First-principles data

At the SevenNet-l3i5 (machine-learned potential) level, LaZnSbS in P4/nmm (remark: doubtful: it relaxed to a cell whose proportions differ from the given one's by over 8%) shows a volume of 25.0 Å³/atom. According to PET-OMAD-S (machine-learned potential), ordered PbS0.75Te0.25 in Cm (P1-ordered, unlike-pair fraction 46%) has a volume of 27.8 Å³/atom.